Calculated properties

## PbMn2As2 [P-3m1]
r2SCAN+rVV10 results
enthalpy of formation: -0.31 eV/atom

## Nb2W [Cmme]
isotropic Eliashberg theory in r2SCAN results
r2SCAN-based critical temperature within the isotropic Migdal–Eliashberg formalism: 9.4 K

## KB2F7 [C2]
r2SCAN+rVV10 results
atomic volume: 13.5 A^3/atom

## PtLaC2 [Amm2]
a learned potential, on a structure that the potential relaxed and DFT didn't results
equilibrium volume V0 from ML force field relaxation only (no DFT relaxation): 15.24 A^3/atom
ΔEf with both energy and relaxation from an ML potential instead of DFT: -0.310 eV/atom
ΔE_MLIP vs. competing phases (MLIP-relaxed, not DFT-relaxed): 251 meV atom⁻¹

## Ti4LiSi4 [Pm]
r2SCAN meta-GGA results
mass density: 3.91 g/cc
energy above the convex hull of competing phases: 217 meV atom⁻¹
cohesive energy of the solid: 4.83 eV/atom
N(EF): 0.55 per eV per atom

## BaNb2Si3O12 [P213]
r2SCAN meta-GGA results
theoretical smallest direct band-gap energy Eg,dir: 3.91 eV

## MgK2F4 [I4/mmm]
r2SCAN meta-GGA results
remark: without LO-TO splitting
top zone-centre optical mode: 494 cm^-1

## delafossite AgCoO2 [R-3m], temperature: 300
r2SCAN+U results
four-phonon contribution to the total scattering rate of heat-carrying phonons at 300 K (BTE, r2SCAN+U): 10 %
thermal-conductivity-weighted median phonon mean free path Λ50 at 300 K (Boltzmann transport, r2SCAN with Hubbard U): 101.1 nm
Δκ_lat/κ_lat on full isotopic enrichment of every element (r2SCAN+U, 300 K): 1.4 %